a-In-Ga-O (cation ratio In:Ga = 2:1), O atom (bonded to 1 In and 2 Ga; 2.88 Å from the defect) at an O vacancy (charge +2; the missing O was bonded to 2 In and 1 Ga; nearest metals Ga at 2.0 Å, In at 2.3 Å, In at 2.5 Å, Ga at 2.7 Å and In at 3.0 Å)
functional: DFT-r2SCAN
remark: not checked against measurements; a learned potential made the glass; without the cell's charged background, about 0.2 eV higher per unit of positive charge; with the core hole its sign may differ
O 1s binding energy shift in the initial-state approximation, relative to the O mean in the pristine film: 0.04 eV
initial-state ΔBE(O 1s) vs. the same atom without the defect: -0.04 eV

amorphous In-Ga oxide (In:Ga = 1:2), O atom (bonded to 1 In and 2 Ga; 3.16 Å from the defect) (the lower in shift of 2 such) at interstitial H (charge +1; as a hydroxyl; nearest metals Ga at 2.5 Å, In at 2.9 Å, In at 2.9 Å, Ga at 3.0 Å and Ga at 3.2 Å)
functional: DFT-r2SCAN
remark: not checked against measurements; a learned potential made the glass; the structure isn't a minimum in HSE06; without the cell's charged background, about 0.2 eV higher per unit of positive charge; with the core hole its sign may differ
O 1s binding energy shift in the initial-state approximation, relative to the O mean in the pristine film: 0.23 eV
initial-state ΔBE(O 1s) vs. the same atom without the defect: 0.04 eV

amorphous phase of InGaZnO4 (3 K/ps quench), O atom (bonded to 1 In and 3 Zn; 2.48 Å from the defect) at an O vacancy holding one H (charge -1; as H on metal; the missing O was bonded to 2 In and 2 Zn; nearest metals In at 1.7 Å, Zn at 1.9 Å, In at 2.1 Å, Zn at 2.4 Å and Ga at 3.4 Å)
functional: DFT-r2SCAN
remark: not checked against measurements; a learned potential made the glass; it may ionize in a larger cell; metals trap two of the electrons, and in HSE06 such forms are almost never as stable as charge +1; without the cell's charged background, about 0.2 eV higher per unit of positive charge; with the core hole its sign may differ
O 1s binding energy shift in the initial-state approximation, relative to the O mean in the pristine film: -0.03 eV
initial-state ΔBE(O 1s) vs. the same atom without the defect: 0.30 eV

amorphous oxide with a metal composition of In:Ga:Zn = 3:1:1, O atom (bonded to 2 In and 2 Zn; 2.88 Å from the defect) at an O vacancy holding two H (charge 0; as two H on metals; the missing O was bonded to 3 In and 1 Zn; nearest metals In at 2.1 Å, In at 2.1 Å, Zn at 2.3 Å, In at 2.5 Å and Zn at 2.9 Å)
functional: DFT-r2SCAN
remark: not checked against measurements; a learned potential made the glass; with the core hole its sign may differ
O 1s binding energy shift in the initial-state approximation, relative to the O mean in the pristine film: -0.12 eV
initial-state ΔBE(O 1s) vs. the same atom without the defect: -0.04 eV

a-Ga-Zn-O (cation ratio Ga:Zn = 1:1), O atom (bonded to 1 Ga and 3 Zn; 3.14 Å from the defect) at an O vacancy holding two H (charge +2; as one H on metal and a hydroxyl; the missing O was bonded to 2 Ga and 1 Zn; nearest metals Ga at 1.8 Å, Zn at 2.2 Å, Ga at 2.9 Å, Zn at 3.1 Å and Ga at 3.2 Å)
functional: DFT-r2SCAN
remark: not checked against measurements; a learned potential made the glass; without the cell's charged background, about 0.2 eV higher per unit of positive charge; with the core hole its sign may differ
O 1s binding energy shift in the initial-state approximation, relative to the O mean in the pristine film: 1.06 eV
initial-state ΔBE(O 1s) vs. the same atom without the defect: 0.45 eV

amorphous Ga2O3, O atom (bonded to 3 Ga; 2.63 Å from the defect) at an O vacancy (charge +2; the missing O was bonded to 3 Ga; nearest metals Ga at 2.0 Å, Ga at 2.2 Å, Ga at 2.6 Å, Ga at 3.1 Å and Ga at 3.4 Å)
functional: DFT-r2SCAN
remark: not checked against measurements; a learned potential made the glass; without the cell's charged background, about 0.2 eV higher per unit of positive charge; with the core hole its sign may differ
O 1s binding energy shift in the initial-state approximation, relative to the O mean in the pristine film: 1.01 eV
initial-state ΔBE(O 1s) vs. the same atom without the defect: 0.95 eV

amorphous In-Ga-Zn oxide (In:Ga:Zn = 1:2:1), O atom (bonded to 1 In, 2 Ga and 1 Zn; 3.87 Å from the defect) at an O vacancy with one H 2.4 Å away (charge -1; as H on metal; the missing O was bonded to 3 Ga; the metals nearest to the vacant site are Ga at 1.4 Å, Zn at 2.0 Å, Ga at 2.3 Å, Zn at 3.0 Å and Ga at 3.2 Å)
functional: DFT-r2SCAN
remark: not checked against measurements; a learned potential made the glass; metals trap two of the electrons, and in HSE06 such forms are almost never as stable as charge +1; without the cell's charged background, about 0.2 eV higher per unit of positive charge; with the core hole its sign may differ
O 1s binding energy shift in the initial-state approximation, relative to the O mean in the pristine film: -0.19 eV
initial-state ΔBE(O 1s) vs. the same atom without the defect: 0.04 eV

amorphous oxide with a metal composition of In:Ga:Zn = 1:1:2, O atom (bonded to 2 In, 1 Ga and 1 Zn; 3.38 Å from the defect) at an O vacancy (charge +2; the missing O was bonded to 2 In and 2 Zn; nearest metals Zn at 1.8 Å, In at 2.3 Å, In at 2.3 Å, Zn at 2.8 Å and Ga at 3.3 Å)
functional: DFT-r2SCAN
remark: not checked against measurements; a learned potential made the glass; without the cell's charged background, about 0.2 eV higher per unit of positive charge; with the core hole its sign may differ
O 1s binding energy shift in the initial-state approximation, relative to the O mean in the pristine film: 0.91 eV
initial-state ΔBE(O 1s) vs. the same atom without the defect: 0.07 eV